Computed values

| formula | symmetry | method | remark | result |
|---|---|---|---|---|
| P63/mmc Nb2AlC(0001) on Pnma CaSc2O4(100) | - | r²SCAN+rVV10 | this method failed a lab check: work of separation | separation work 1.19 J/m^2 |
| CaCu$_{2}$O$_{2}$ | I4$_{1}$/amd | r²SCAN | - | net magnetization 0.00 μB/atom |
| trigonal BaZnO$_{2}$(10$\bar{1}$2) deposited on tetragonal AlInAs$_{2}$(100) [zincblende (110)], lattice match 2 | - | r²SCAN+rVV10 | - | separation work 2.09 J/m^2; smallest cross-interface atomic separation 1.72 angstrom; interface dipole -1.63 eV |
| cubic Ir(110) deposited on rhombohedral B$_{6}$P(01$\bar{1}$2) | - | r²SCAN+rVV10 | this method failed a lab check: work of separation | separation work 4.06 J/m^2 |
| tetragonal Ta$_{2}$Se(001) on top of hexagonal CdSe(10$\bar{1}$0) | - | r²SCAN+rVV10 with HSE06 band edges | this method failed a lab check: a barrier's change between two metals on one substrate | Φ$_{Bn}$ -0.207 eV; Φ$_{Bp}$ 1.66 eV |
| amorphous Al$_{0.9}$Sc$_{0.1}$O$_{1.5}$/GaN heterojunction | - | dielectric-dependent PBE0 | a learned potential made the glass | calculated insulator band gap 7.00 eV |
| hexagonal C(0001) deposited on rhombohedral MoS$_{2}$(0001) | - | r²SCAN+rVV10 | this method failed a lab check: work of separation | separation work 0.374 J/m^2 |
| bcc Na(100) deposited on cubic MgAg(100) | - | r²SCAN+rVV10 | - | separation work 1.19 J/m^2; smallest cross-interface atomic separation 3.01 angstrom; work function of Na minus that of MgAg -1.58 eV |